Computed values

## non-crystalline In–Ga–Zn oxide with [In]:[Ga]:[Zn] = 1:2:1, In atom (bonded to 5 O; 3.81 Å from the defect) at interstitial H (charge -1; as a hydroxyl; nearest metals Ga at 2.3 Å, Ga at 2.3 Å, Zn at 2.8 Å, Zn at 3.0 Å and In at 3.0 Å)
DFT (r2SCAN) results
remark: such values missed their lab check, which had only other elements; a learned potential made the glass; metals trap two of the electrons, and in HSE06 such forms are almost never as stable as charge +1; includes a lasting rearrangement of the glass; the sign means little, as η is near 1
¹¹⁵In NMR quadrupolar coupling parameter C_Q: -243 MHz
EFG asymmetry parameter η: 0.94

## gallium phosphide, Ga-site Au, charge -1, spin 1/2, about Cs symmetry, nucleus: Ga with 4 P at 2.35 to 2.38 Å, 5.87 Å from the atom with the most spin, mean of 2 alike
DD-PBE0 on HSE06 geometries results
Voronoi atomic spin population ρ: 0.018 electrons

## the gas-phase dissociative ionization e⁻ + SnF4(CO) → SnF3(CO) + F⁺ + 2 e⁻
CCSD(T)//ωB97X-D3(BJ) results
remark: not checked against measurements
thermochemical threshold E_th(0 K): 22.14 eV

## (2×1)-reconstructed Ge(100) surface with each dimer atom capped by a single Br, etch step (*Ge)2GeBr2 + HBr(g) → (*Ge)GeBr3 + *GeH (HBr breaking the Ge-Ge back bond; once the site has reacted with 1 HBr), 1.28 nm² cell
r2SCAN+rVV10 results
remark: includes the strain of a crowded layer; its k-points omit Γ, so the gap may be too wide
pre-reaction highest occupied energy level of the slab with respect to vacuum: -6.05 eV
LUMO level of the slab before the etch step (E_vac = 0): -4.80 eV

## AlN (space group P63mc), C on N's site at the threading edge (a-type) dislocation, Burgers vector 1/3⟨11-20⟩, line along [0001], glide plane (1-100), core structure: 4 ring, one defect per 10.0 Å of line
DFT (r2SCAN) results
remark: not checked against measurements
Fermi level above the bulk VBM at which the defect at the core changes between charge states +2 and +1: 0.87 eV
Fermi level above the bulk VBM at which the defect at the core changes between charge states +1 and -1: 1.25 eV
charge transition level ε(+1/0) in the bulk, relative to the VBM: 0.23 eV
charge transition level ε(0/-1) in the bulk, relative to the VBM: 1.21 eV

## silicon, substitutional Ge paired with substitutional Zn, net spin 1 μB at charge -1 and 0 μB at charge -2
HISS results
remark: such values missed their lab check
E(q = -1, R_eq of q = -2) − E(q = -1, R_eq of q = -1): 0.19 eV
Huang–Rhys factor S for relaxation in charge state -1 from the geometry of charge state -2: 8.2
effective mode energy in charge state -1, one-dimensional -1/-2 configuration coordinate: 23 meV
E(q = -2, R_eq of q = -1) − E(q = -2, R_eq of q = -2): 0.23 eV
Huang–Rhys factor S for relaxation in charge state -2 from the geometry of charge state -1: 8.1
effective mode energy in charge state -2, one-dimensional -1/-2 configuration coordinate: 28 meV

## reaction C6H6* → cyclo[CCHCHCHCHCH]* + H* on Mo/Si-terminated tetragonal MoSi2(110)
harmonic transition-state theory on RPBE//rev-vdW-DF2 results
log10 of the site-normalized backward rate constant in s⁻¹ at unit coverages, 300 °C: 7.0
log10 of the probability of reaction per surface impingement from the gas at 300 °C: -15.9

## W(CH2)(CH3)5 + CH4 abstraction channel of the gas-phase W(CH3)6 + CH3 reaction
transition-state theory with Eckart tunneling on ωB97M-V//ωB97X-D3(BJ) results
remark: not checked against measurements
log10 rate constant (cm3 molecule-1 s-1, 100 °C, high-P limit): -17.3
log10 rate constant (cm3 molecule-1 s-1, 200 °C, high-P limit): -16.5
log10 rate constant (cm3 molecule-1 s-1, 300 °C, high-P limit): -15.9
log10 rate constant (cm3 molecule-1 s-1, 400 °C, high-P limit): -15.4

## cubic zinc sulfide (space group F-43m), Sc_Zn at the (111) intrinsic stacking fault, charge +1
PBEsol on r2SCAN geometries results
remark: not checked against measurements
dopant segregation energy at the site closest to the fault plane, taken from the side of the polar fault with the lower dopant energy, negative values meaning segregation is favored: -0.053 eV

## beta-Si3N4 (space group P63/m), Ge on Si's site next to interstitial H, net spin 1 μB at charge -2 and 0 μB at charge -3, in a metastable form at charge -3
DFT (r2SCAN) results
remark: it has rearranged away from the named sites; one charge is never the lowest (negative U); the pair isn't bound at some charges; one charge would lose its carrier to a band; such energies were too low in their lab check
vertical photoionisation energy for electron release from charge state -3: 0.93 eV
E_em^vert (h⁺ capture, initial q = -3): 4.06 eV

## In-As bond-breaking step in wet etching of InAs (modeled by the In(OH)2(H2O)-AsH2 cluster) by liquid water, 1 further explicit water, in pure water, hydrolysis
ωB97M-V/SMD//B3LYP-D4 results
remark: this method missed its lab check; the metal has fewer neighbors than in many solids, so may react far more easily than its film; the metal may hold too few waters; ωB97M-V's barriers on metals are below measured ones
Gibbs free energy barrier at 25 °C (largest rise from the reactants or any preceding minimum): 104.8 kJ/mol
lg(k/s⁻¹) per bond from Eyring theory in pure H2O at 25 °C: -5.6

## monoclinic Al7BN8 (space group Cm), Al-site Ta, an ordered alloy, on the 4b site with 4 N neighbours at a mean 1.90 Å
DFT (r2SCAN) results
remark: this charge state isn't settled
net atomic charge of Ta from Bader analysis, defect charge state -2: 1.33 e

## amorphous In-Ga oxide (In:Ga = 2:1), O atom (bonded to 2 In and 1 Ga; to 3 In and 1 Ga without the defect; 2.90 Å from the defect) at an O vacancy (charge 0; the missing O was bonded to 2 In and 1 Ga; nearest metals In at 1.7 Å, In at 1.9 Å, Ga at 2.0 Å, In at 3.6 Å and In at 3.8 Å)
DFT (r2SCAN) results
remark: such values missed their lab check; a learned potential made the glass
¹⁷O quadrupole coupling constant (C_Q): 3.46 MHz
EFG asymmetry parameter η: 0.39

## clean Al(100), one impact of a neutral 25 eV Ar atom, incident along the normal, aimed at a point 0.1 Å from the highest Al atom, on a line that passes 0.10 Å from Al at the top and 1.90 Å from Al 2.1 Å below the top, slab at 0 K
r2SCAN molecular dynamics results
remark: one trajectory, not a mean
E_kin(reflected Ar): 1.47 eV
retained energy fraction of reflected Ar: 5.9 %
θ_out of reflected Ar w.r.t. the surface normal: 6 °
scattering angle of reflected Ar relative to the incident direction: 174 °

## aqueous cleavage of the Al-O bond of Al(OH)2(H2O)-OSi(OH)3 (a cluster model of a silicate of Al) by two HF, 3 further explicit waters, etchant at 1 mol/L, its parts already together, a path on which the metal first binds the new group
ωB97M-V/C-PCM//B3LYP-D4 results
remark: this method missed its lab check; includes the metal's uptake of water; the metal may hold too few waters; forms with a further bridge, which can be much lower, were left out
Gibbs free energy change from the separated reactants to the product complex at 25 °C: -90.1 kJ/mol

## carbon interstitial close to the amorphous HfO2/amorphous In3GaZn2O8 interface, 0.9 Å into the amorphous In3GaZn2O8 from interface 2, bonded to 3 O at charge +4, bonded to 1 In + 2 O at charge +2
TASK results
remark: one site in one model; includes a wider rearrangement of the stack; not converged with the cell's size; its depth differs with its charge; the same calculation in HSE06 missed its lab check
effective correlation energy U_eff at charge state +3: -2.41 eV